compound; symmetry; case; method; remark; mean initial-state N 1s binding energy shift of 3 atoms at 2.1 Å from the defect centre, relative to the pristine crystal [eV]
wurtzite GaN; P63mc; B on Ga's site next to S on N's site, charge +1; r2SCAN meta-GGA; such values missed their lab check; 0.70